We ran DFT (r2SCAN) on an extra Rh atom in amorphous Al2SiO5 (charge +1, mean over cells' lowest sites) (remark: this method missed its lab check; a learned potential made the glass) and found that its shortest Rh–X distance (X = any atom) is 2.17 angstrom.